| formula | space group | case | theory | remark | result |
|---|---|---|---|---|---|
| trigonal Ta3W3C2N4 | No. 156 | - | rev-vdW-DF2 | - | density of states within about 0.4 eV of the Fermi energy 0.185 states/eV per atom |
| tetragonal Co2AgS4 | No. 141 | - | DFT-r2SCAN | - | density of states within about 0.4 eV of the Fermi energy 0.495 states/eV per atom |
| rhombohedral Fe2Co5Pt | No. 160 | substitutional Al on the Co site (next to 6 Co and 6 Fe), 20% Al doping | DFT-PBEsol | - | density of states within about 0.4 eV of the Fermi energy 1.112 states/eV per atom; electron spin polarization in an energy window around E_F -33.68 %; M_tot per cell 9.657 μ_B; maximum local spin moment 1.768 μ_B |
| orthorhombic Co2ZrGe2 | No. 69 | - | DFT-r2SCAN | - | density of states within about 0.4 eV of the Fermi energy 0.611 states/eV per atom; Voigt–Reuss–Hill shear modulus 91.80 GPa; E_Hill 234.7 GPa; isotropic Poisson ratio (VRH) 0.278; polycrystalline P-wave velocity 6.040 km/s; transverse sound velocity v_t of the polycrystalline aggregate 3.348 km/s |
| tetragonal Ba2Ag3GaAl4 | No. 115 | substitutional Mg on the Ag site (4-fold site), 16.7% Mg doping | r²SCAN+SOC | - | density of states within about 0.4 eV of the Fermi energy 0.523 states/eV per atom |
| NbS2 | - | substitutional Bi on the Nb site in a sheet, 1 of 12 replaced | GFN1-xTB (tight binding) | - | density of states within about 0.4 eV of the Fermi energy 0.718 states/eV per atom |
| Sc2IrCu | P4/mmm | neutral Sc vacancy, 32-atom cell | DFT-HSE06 | - | density of states within about 0.4 eV of the Fermi energy 0.452 states/eV per atom |
| orthorhombic Au2Sn2Sb | No. 36 | - | DFT-HSE06 | - | density of states within about 0.4 eV of the Fermi energy 0.341 states/eV per atom |
| monoclinic Nb2W2S5Se3 | No. 6 | substitutional P on the Se site (site 1 of 3), 1 of 6 replaced | r²SCAN+D3(BJ)-ATM | - | density of states within about 0.4 eV of the Fermi energy 0.471 states/eV per atom |
| CrMn2Si | P4/mmm | neutral Cr-on-Mn antisite, 32-atom cell | DFT-HSE06 | doubtful: a missing or small moment may come from starting with too little spin, or none | density of states within about 0.4 eV of the Fermi energy 0.215 states/eV per atom |
| Co2Pt | P-3m1 | - | DFT-PBEsol | - | density of states within about 0.4 eV of the Fermi energy 0.940 states/eV per atom; electron spin polarization in an energy window around E_F -60.33 %; maximum local spin moment 1.836 μ_B |
| cubic TaNbW2 | No. 225 | neutral W-on-Ta antisite, 32 atoms/cell | DFT-PBEsol | - | density of states within about 0.4 eV of the Fermi energy 0.681 states/eV per atom |